Simulation summary

DFT-HSE06 gives the (001) surface of CaCO3 (P-1) (ending in O over O and CaC, from the bulk band edges) an E<sub>vac</sub> − E<sub>CBM</sub> of 0.62 eV.